Simulation summary

formula & symmetry & system & method & a-axis lattice thermal conductivity of a single 100 nm grain [W/m-K] & lattice thermal conductivity along the b axis within a single 100 nm grain [W/m-K] & κ$_{L}$ along c in a single 100 nm grain [W/m-K] \\
\hline
MgCu$_{2}$O$_{4}$ & R3m, no. 160 & at 300 K & r2SCAN & 7.4 & 7.4 & 6.6 \\
manganese thiogallate & P$\bar{4}$2m, no. 111 & at 300 K & r2SCAN & 8.9 & 8.9 & 3.8 \\
BiB2O4F & P32 & at 600 K & r2SCAN & 1.2 & 1.2 & 2.1 \\
BaAlSiH & P3m1 & at 600 K & r2SCAN & 4.0 & 4.0 & 2.1 \\